Computed values

## molybdenite (molybdenum disulphide) [P63/mmc], Ni interstitial defect (Ni_i)
DFT-HSE06 results
closest nickel–sulfur distance, charge state +1: 2.15 angstrom